Computed values

* single Al adatom at an A-type step on Al(111) with Cu in every other edge site: transition-state theory on r²SCAN+rVV10 (remark: this method missed its lab check on barriers; the added element's arrangement is assumed; the prefactor is assumed, and may be tenfold off; only a scale, as the barrier is under 3 kT) step-down hop rate per path at 25 °C 3.2e+12 s⁻¹, step-down hop rate per path at 100 °C 3.2e+12 s⁻¹, step-down hop rate per path at 250 °C 3.2e+12 s⁻¹, step-down hop rate per path at 400 °C 3.2e+12 s⁻¹
* adsorbed Co monomer at a type-B step (triangular microfacet) on Ag(111): transition-state theory on PBEsol with r²SCAN+rVV10's prefactor (remark: the same calculation in r2SCAN+rVV10 missed its lab check on barriers) step-down hop rate per path at 25 °C 1200 s⁻¹, step-down hop rate per path at 100 °C 87000 s⁻¹, step-down hop rate per path at 250 °C 1.2e+07 s⁻¹, step-down hop rate per path at 400 °C 1.8e+08 s⁻¹
* adsorbed Au monomer at a type-B step (triangular microfacet) on Re(0001): transition-state theory on RPBE with r²SCAN+rVV10's prefactor (remark: the same calculation in r2SCAN+rVV10 missed its lab check on barriers) step-down hop rate per path at 25 °C 2.4e+09 s⁻¹, step-down hop rate per path at 100 °C 7.5e+09 s⁻¹, step-down hop rate per path at 250 °C 2.7e+10 s⁻¹
* single Sb adatom at an A step (with a square microfacet) of Cu(111): transition-state theory on PBEsol with r²SCAN+rVV10's prefactor (remark: the same calculation in r2SCAN+rVV10 missed its lab check on barriers) step-down hop rate per path at 25 °C 7.6 s⁻¹, step-down hop rate per path at 100 °C 1400 s⁻¹, step-down hop rate per path at 250 °C 530000 s⁻¹, step-down hop rate per path at 400 °C 1.4e+07 s⁻¹